First-principles data

| crystal | case | functional | remark | segregation energy, E_seg, with the solute at an interstitial site in bulk RuAl as reference (negative for attraction) [eV] |
|---|---|---|---|---|
| interstitial N at the RuAl(110)/O-terminated α-quartz SiO2(0001) interface | most stable interstitial site, one solute atom per 1.26 nm², matched at 10:6 surface cells, rotated by 0°, SiO2 strained by 1.1% and -1% | r2SCAN | not checked against measurements; an idealized interface, with no sites tried inside the SiO2; the partner has distorted; may not be fully relaxed; the host has moments that may be an artifact; the interface was relaxed in a higher electronic state | -1.53 |